a fault with a vector of about [0.56 -0.63 0.5], which began as the Al-rich antiphase boundary on (2 1 0) with displacement vector 1/2[1 -1 1] in CsCl-type NiAl
functional: DFT (PBEsol)
remark: not checked against measurements; it slid to another displacement vector as it relaxed
antiphase boundary (APB) energy in equilibrium with elemental Al: 0.433 J/m^2